| compound | symmetry | system | experiment | method | result |
|---|---|---|---|---|---|
| Ag3TlBi2O6 | C2/m | - | - | PBEsol | hole effective mass mh* harmonically averaged over directions 1.563 mₑ; highest Γ-point phonon frequency of the simulation cell 541.7 1/cm |
| Cu2InGaS4 | I-4 | -0.75% [110] uniaxial strain | - | MS2 | theoretical bandgap energy 0.67 eV |
| AuSn | Pm-3m | - | AuSn (Δ, P63/mmc): formation enthalpy -0.1578 eV/atom (273 K) | r2SCAN | E_form 0.08 eV per atom |
| B5P2AsSb2 | R3m | - | - | LDA | theoretical direct gap Eg,dir 1.234 eV |